* cubic NaBaBi (F-43m): DFT (PBEsol) (remark: doubtful) mean electronic relative permittivity 7.847, mean lattice thermal conductivity at 300 K 1.677 W/(m K), mean lattice thermal conductivity at 300 K with a single isotope of each element 1.678 W/(m K), long-wavelength refractive index (mean over directions) 2.801
* monoclinic Ga<sub>6</sub>Sb<sub>3</sub>Se<sub>2</sub>S (C2/m): SG4 formation energy -0.16 eV per atom
* trigonal SnSe (P3m1), on the lattice of SnS: rev-vdW-DF2 (remark: doubtful: it relaxed to a cell whose proportions differ from the given one's by over 8%) calculated band gap 0.00 eV; vs measured: unstrained SnSe (B29, Pnma): band gap = 0.88 eV
* Sn2TaSe4Te2 (C2/m): HISS calculated band gap 0.00 eV
* trigonal ZrTaSnTe<sub>6</sub> (P3m1): vdW-DF-cx (remark: doubtful: it includes the strain energy of another functional's geometry) formation energy -0.39 eV per atom
* monoclinic YScSi<sub>2</sub>O<sub>7</sub> (C2): DFT (PBEsol) bulk modulus 151 GPa
* tetragonal Ga<sub>5</sub>P<sub>3</sub>As<sub>2</sub> (I-4m2): PET-OMAD-S (machine-learned potential) (remark: without LO-TO splitting) highest zone-center phonon 363 cm⁻¹
* HfTaNbCu (F-43m): DFT (r2SCAN) volume 17.2 Å³ per atom
* monoclinic Ag<sub>2</sub>Sb<sub>2</sub>SeS<sub>5</sub> (Cm): DFT (r2SCAN) (remark: doubtful: the cell and its end members may not have kept one structure) energy of mixing from AgSbSe3 and AgSbS3 in the Cmcm structure 3.747 meV/atom
* tetragonal Sc<sub>2</sub>InYN<sub>4</sub> (P4mm): DFT (PBEsol) (remark: doubtful: two programs disagree under PBEsol) lowest optical phonon at the zone centre (negative if imaginary) 107.9 cm⁻¹
* Mg2PbSiP4 (I-4): hybrid DFT (HSE06) (remark: without LO-TO splitting) highest zone-center phonon 470 cm⁻¹
* monoclinic MgSbS<sub>2</sub>Br (C2/m): hybrid DFT (HSE06) calculated smallest direct gap 2.614 eV
* monoclinic Ti<sub>2</sub>S<sub>3</sub> (C2/m): DFT (PBEsol) volume 16.6 Å³ per atom
* rhombohedral Ta<sub>2</sub>Si<sub>3</sub>C<sub>4</sub>Ge (R3m), at 6 GPa: hybrid DFT (HSE06) density of states within about 0.2 eV of the Fermi level 0.172 states/eV per atom
* FrRbK2OCl2 (I4mm): hybrid DFT (HSE06) calculated band gap 2.18 eV
* trigonal RbCsZn<sub>2</sub>As<sub>2</sub> (P-3m1): DFT-LDA elastic Debye temperature 245.8 K